Q: What does rev-vdW-DF2 give for the band of the Si-O stretch of OH bonded to Si (the lower in wavenumber of 2 such; one mode per cell) at the reacting site after the step O-H* + Mo(NtBu)2(NMe2)2 → O-Mo(NtBu)2(NMe2)* + HNMe2 on α-cristobalite SiO2(101) with 4.9 single silanols per nm² (1.6 nm² cell) (remark: such values missed their lab check in r2SCAN+rVV10; the product may have lower forms)?
A: The harmonic frequency is 877 cm⁻¹.